DFT results

Ti4Co3Zn (Pmmm) by r²SCAN (remark: metallic, and in good metals electrons carry most of the heat) → Pugh's ratio B/G 1.90, longitudinal sound velocity 6.22 km/s, sound velocity v_T (shear mode) 3.46 km/s, v_m 3.85 km/s, Debye temperature 478 K, minimum lattice thermal conductivity 1.3 W/m·K
Pb2AgNaBr6 (R3, rhombohedral) by r2SCAN+rVV10 → barycentre of the filled part of the Br 4p band referenced to the valence band edge E_v -1.94 eV